silver aluminate (10-10) [P63/mmc] grown on BaHfN2 (001) [P4/nmm] | r²SCAN+rVV10 with HSE06 band edges | hole barrier from the film into the substrate -2.98 eV | electron barrier from the substrate into the film -2.25 eV
aluminum tetraoxycarbide (110) [Cmc21] grown on zinc metatitanate (0001) [R-3] | r²SCAN+rVV10 with HSE06 band edges | hole barrier from the film into the substrate 0.92 eV | electron barrier from the substrate into the film 1.37 eV
barium titanate (010) [Amm2] grown on magnesium orthogermanate (110) [Fd-3m] | r²SCAN+rVV10 with HSE06 band edges | hole barrier from the film into the substrate 0.44 eV | electron barrier from the substrate into the film -1.29 eV
I4/mmm Ba4Sb2O(001) on Pnma LaBO3(101) | r²SCAN+rVV10 with HSE06 band edges | hole barrier from the film into the substrate 4.22 eV | electron barrier from the substrate into the film -1.55 eV
C2/c Y2GeO5(20-1) on R3m ZrCl2(0001) | r²SCAN+rVV10 with HSE06 band edges | hole barrier from the film into the substrate -2.88 eV | electron barrier from the substrate into the film 1.61 eV
Cmce KO(111) on Cmc21 Si2N2O(110) | r²SCAN+rVV10 with HSE06 band edges | hole barrier from the film into the substrate 1.18 eV | electron barrier from the substrate into the film -1.24 eV
yttrium oxide (110) [Ia-3] grown on silicon carbide (110) [F-43m] | r²SCAN+rVV10 with HSE06 band edges | hole barrier from the film into the substrate -2.16 eV | electron barrier from the substrate into the film 1.30 eV
strontium fluoride (110) [Fm-3m] grown on copper gallium diselenide (110) [I-42d] | r²SCAN+rVV10 with HSE06 band edges | hole barrier from the film into the substrate -5.09 eV | electron barrier from the substrate into the film 2.62 eV